Simulation summary

At the PET-OMat-S (machine-learned potential) level, orthorhombic ordered Ga0.5Al0.5Sb0.25P0.25As0.5 (No. 40) shows an atomic volume of 24 A^3/atom.